CsK2InF4 (space group Cm, no. 8); hybrid DFT (HSE06); energy of mixing from Cs3InF4 and K3InF4 in the R3m structure: 26.27 meV/atom
Cs2KInF4 (space group Cm, no. 8); hybrid DFT (HSE06); energy of mixing from Cs3InF4 and K3InF4 in the R3m structure: 21.20 meV/atom